DFT results

ZnGa2Se3S (P1); r²SCAN; electron band mass: 0.20 mₑ
CsOsHCl6 (P-1); r²SCAN+rVV10; electron band mass: 11.00 mₑ
Sr4N2IBr (R-3m); r²SCAN+rVV10; electron band mass: 0.52 mₑ
Rb4SnO3 (Cc); r²SCAN+rVV10; electron band mass: 2.00 mₑ
KPaP2 (R-3m); r²SCAN+rVV10; electron band mass: 4.30 mₑ
Sr4SbPBr2 (P2/m); r²SCAN+rVV10; electron band mass: 0.44 mₑ
Ca5Co3Si4O16 (P-1); r²SCAN+U; electron band mass: 21.00 mₑ
NaBeAs (P63/mmc); r²SCAN; electron band mass: 0.57 mₑ
Li2TaSbO6 (R3); r²SCAN; electron band mass: 0.74 mₑ
Ra2OsH6 (Fm-3m); r²SCAN; electron band mass: 1.20 mₑ
K3Sc3NpS8 (R-3m); r²SCAN+rVV10; electron band mass: 3.60 mₑ
C7H8BrNO2S (P21/c); r²SCAN+rVV10; electron band mass: 4.90 mₑ